Computed values

According to r2SCAN+rVV10, AuSH (space group No. 39) has an absolute value of the nuclear quadrupole coupling constant of sulfur of 14.9 MHz and a highest pure quadrupole resonance frequency of sulfur of 8.32 MHz.

At the r2SCAN meta-GGA level, Sr3Ca4 (space group Immm) shows a d(log moment)/d(log volume) of 0.14 and a modulus of hydrostatic compression of 14.9 GPa.